crystal; space group; case; method; result; experiment
rock-salt cadmium sulphide; -; -; evGW@r²SCAN; theoretical minimum direct band gap 2.939 eV; CdS (greenockite, P63mc): band gap 2.4 eV
MgBaS2; #63; -; GW (G0W0 from PBEsol); theoretical minimum direct band gap 3.740 eV; -
CGe2Si5; I-42m; +0.75% shear strain between [110] and [001]; HSE; "theoretical minimum direct band gap 0.849 eV; E(ε) − E(0) 0.303 meV/atom; shear stress 0.734 GPa"; -
GaInY4N6; #10; cell parameters taken from Sc4InGaN6; TPSSh; theoretical minimum direct band gap 1.600 eV; -
Cd2LiNaI6; #8; -; r²SCAN0; theoretical minimum direct band gap 4.273 eV; -
Cu2MgSiS2Se2; #42; -; GGA-PBEsol; theoretical minimum direct band gap 1.205 eV; -
AlInMgTe4; #82; uniaxially strained by +1% along [100]; HSE; theoretical minimum direct band gap 2.386 eV; -
Al2Ga3InP6; #8; -; r²SCAN+SOC; theoretical minimum direct band gap 1.920 eV; -
potassium fluorozirconate; #162; -; GGA-PBEsol; theoretical minimum direct band gap 7.158 eV; -
GaPTe2Se2; P1; -; HSE; theoretical minimum direct band gap 1.984 eV; -
Mo4S5Se3; #8; -; r²SCAN+D3(BJ)-ATM; theoretical minimum direct band gap 1.444 eV; -
TiZrSe4; #12; -; HISS; theoretical minimum direct band gap 0.799 eV; -
Zn2GeSiN4; #82; -3% (001) biaxial strain; LDA; theoretical minimum direct band gap 3.074 eV; -
Ga2InSc3N6; #156; -; GW (G0W0 from HSE06); theoretical minimum direct band gap 2.261 eV; -
ZrLi2RbCsSe4; #3; -; N12-SX; theoretical minimum direct band gap 3.526 eV; -
ScLuB2O6; #148; cell parameters taken from LuAlB2O6; HSE; theoretical minimum direct band gap 7.034 eV; -